When the band of the symmetric Si-C stretch of CH3 bonded to Si (one mode per cell) at the reacting site after the step SiMe3(NMe2) → SiMe3* + NMe2* on adsorbate-free Si(100) with tilted dimers in a p(2×2) arrangement (A$_{cell}$ = 1.2 nm²) is calculated with GGA-PBEsol (remark: the product may have lower forms), the average interatomic distance in the bonds that stretch is 1.879 angstrom.
We ran rev-vdW-DF2 on the band of the O-C stretch of CH3 bonded to O (mixed with the skeletal bend at Si bonded to C and three O; 2 modes per cell) at the reacting site after the step O-H* + SiPh(OMe)3 → O-SiPh(OMe)2* + MeOH on (101)-oriented alpha-cristobalite SiO$_{2}$ with 4.9 Q3 Si-OH surface sites per nm² (A$_{cell}$ = 1.6 nm²) (remark: the product may have lower forms) and found that its average interatomic distance in the bonds that stretch is 1.442 angstrom.
We ran rev-vdW-DF2 on the band of the symmetric N-H stretch of weakly hydrogen-bonded NH2 bonded to Si (one mode per cell) on amorphous Si$_{3}$N$_{4}$ slab bearing 4.3 NH$_{2}$ and 4.3 NH per square nanometer of surface (A$_{cell}$ = 1.2 nm²) (remark: one small patch, and a learned potential made the glass) and found that its average interatomic distance in the bonds that stretch is 1.027 angstrom.